Simulation summary

Q: What does GGA-PBEsol give for InAl$_{2}$PAs$_{2}$ [P3m1]?
A: The length of lattice vector a is 4.058 Å, the lattice constant c is 9.969 Å, the ρ$_{calc}$ is 4.084 g/cm3, the average nearest-neighbor distance is 2.445 Å, the minimum first-shell distance around P is 2.375 Å and the longest P–neighbour distance in the first coordination sphere is 2.445 Å.

Task: estimate the GGA-PBEsol result for Ru$_{3}$Ag [P4/mmm].
Answer: length of lattice vector a 2.687 Å, lattice constant c 7.849 Å, ρ$_{calc}$ 12.05 g/cm3 and average nearest-neighbor distance 2.643 Å

Q: What does GGA-PBEsol give for SiC [P3m1]?
A: The length of lattice vector a is 3.080 Å, the lattice constant c is 12.60 Å, the ρ$_{calc}$ is 3.216 g/cm3, the average nearest-neighbor distance is 1.886 Å, the minimum first-shell distance around Si is 1.885 Å and the longest Si–neighbour distance in the first coordination sphere is 1.895 Å.
As measured, SiC (hexagonal, P63mc) has a density of 3.2 g/cm³ (300 K).

Task: estimate the GGA-PBEsol result for Li2ZrN2 [P-3m1].
Answer: length of lattice vector a 3.258 Å, lattice constant c 5.420 Å, ρ$_{calc}$ 4.436 g/cm3, average nearest-neighbor distance 2.104 Å, minimum first-shell distance around N 2.072 Å and longest N–neighbour distance in the first coordination sphere 2.234 Å
In the lab, Li2ZrN2 (P-3m1) shows a = 3.282, c = 5.46 Å.